DFT results

At the r²SCAN level, cubic ReNiSn (P-43m) shows a DOS within ~0.4 eV of EF of 0.789 states/eV per atom, a spin polarisation in the vicinity of the Fermi level of 5.02 % and a max. atomic spin moment ms of 1.061 μ_B.
At the PBEsol level, orthorhombic Zn2OCl2 (Fddd) (+1.5% strain along [001], no Poisson relaxation) shows an electron effective mass m* of 0.30 m_e.
According to r²SCAN+D3(BJ)+SOC, hexagonal KZnP (P-6m2) (with the lattice vectors of RbZnP) has a calculated bandgap energy of 0.9 eV.
According to MACE-MPA-0 (machine-learned potential), Fe6PtPd (Cm) has a vt (polycrystal) of 2.018 km/s and a ΘD (elastic) of 287.9 K.
According to PBEsol, trigonal W2CoPd2Si4 (P3m1) has an average volume per atom of 15 Å³ per atom.
At the AM05 level, orthorhombic ScMnGe (Pnma) shows a magnetization M of 0.0 μB/atom.
According to SevenNet-l3i5 (machine-learned potential), hexagonal Mn6NiAs2 (P-62m) has an elastic stiffness c44 of 56.64 GPa, a Poisson's ratio (Voigt–Reuss–Hill average) of 0.355, an isotropic aggregate VP of 5.457 km/s, a vt (polycrystal) of 2.589 km/s and a ΘD (elastic) of 363.1 K.
At the r²SCAN level, orthorhombic VNi2Si3 (Ibam) shows an average volume per atom of 13 Å³ per atom.
At the WC level, monoclinic La2V2C3 (C2/m) shows a DOS within ~0.2 eV of EF of 0.646 states/eV per atom.
According to PET-OMAD-S (machine-learned potential), Al3GaSe6 (Cm) (+3% biaxial strain in the (001) plane) has a total energy per atom referenced to zero strain of 8.402 meV per atom and an average in-plane stress (tensile positive) of 1.602 GPa.
According to EAM (force field), tetragonal Ta2Pd (I4/mcm) has a bulk modulus K of 224 GPa.
At the PBEsol level, tetragonal Cr2NiAg (P4/mmm) shows an aggregate Young's modulus Y (VRH) of 215.4 GPa, a maximum zone-centre phonon frequency ω_max of the modelled cell of 278.2 cm⁻¹ and a Poisson's ratio (Voigt–Reuss–Hill average) of 0.268.
According to r²SCAN, orthorhombic Pb5STe2Se2 (Imm2) (uniaxial strain ∥ [010]: +1.5%) has an average volume per atom of 31 Å³ per atom.
According to HSE06, TiNb4C4 (I4/m) (+2% uniaxial strain along [110], other dimensions held) has a calculated bandgap energy of 0.0 eV.
At the PBEsol level, hexagonal CoPtFe6 (P-6m2) (remark: not the ground state; without LO-TO splitting) shows a maximum zone-center phonon frequency (no LO-TO splitting) of 299 cm⁻¹.
At the LAK level, tetragonal LiCd2GaTe4 (I-42m) shows a calculated direct band gap of 1.917 eV.